DFT results

According to LDA, In3SnPb2Sb3 (R3) (remark: doubtful: it includes the strain energy of another functional's geometry) has a formation energy from the elements of 0.02 eV/atom.

According to HSE06, SrAgGaN (P4/nmm) (remark: doubtful: it includes the strain energy of another functional's geometry) has a formation energy from the elements of -0.38 eV/atom.

At the r2SCAN-L level, Mg2Y3Al (P-3m1) shows a formation energy from the elements of -0.25 eV/atom.

At the r2SCAN level, Na2RbRhCl6 (R3) shows a formation energy from the elements of -1.60 eV/atom.

According to optB88-vdW, InSi5 (P4/mmm) has a formation energy from the elements of 0.56 eV/atom.

According to r2SCAN, CdTlF6 (R-3) has a formation energy from the elements of -1.82 eV/atom.

At the SevenNet-0 (machine-learned potential) level, Sr4CaCdO6 (C2/m) shows a formation energy from the elements of -2.50 eV/atom.

According to LDA, Y2PdSn (Amm2) has a formation energy from the elements of -0.83 eV/atom.